- amorphous SiO₂ with 4.1×10¹⁴ OH/cm², reaction O-H* + Ru(EtCp)2 → O-Ru(EtCp)* + EtCpH (Ru(EtCp)2 = bis(ethylcyclopentadienyl)ruthenium) at a full inhibitor layer of CF3COOH (bound by CF3COOH + OH* → C2O2F3* + H2O; 3.4 per nm²), 1.45 nm² cell: r2SCAN+rVV10 (remark: not checked against measurements; a higher saddle may lie on the way; crowded by its periodic images; from a constrained structure, not a true saddle; one patch of a glass that a learned potential made; the slab has a lower form) activation barrier relative to the adsorbed state 3.37 eV
- Si(100)-(2×1) passivated with one F per dimer atom (two per dimer), etch step F2(g) → F (on a further Si and a further Si) + F (on the site's own Si), with the surface's Si-Si parted (the first reaction of F2 near the Si-Si back bond of (*Si)2SiF2; once the site has reacted with 1 F2), 1.18 nm² cell: HSE06-D3(BJ)//r2SCAN+rVV10 (remark: r2SCAN+rVV10 missed its lab check on barriers; another bond may react more easily; the saddle may be that of another motion) Ea from the adsorbed state 0.09 eV, TS energy relative to separated reactants 0.05 eV, reverse reaction barrier 5.71 eV, Ea,overall (largest rise from any state to a later one) 0.09 eV